compound	symmetry	method	plasma frequency ωp [eV]	square root of the mean-square Fermi velocity [×10⁵ m/s]	ρλ [×10⁻¹⁶ Ω m²]	min. plasma freq. [eV]	largest principal plasma frequency [eV]	ρλ product along the best axis [×10⁻¹⁶ Ω m²]
La3Ni2In3	P-62m	r²SCAN	3.29	3.74	18.3	2.79	4.11	11.3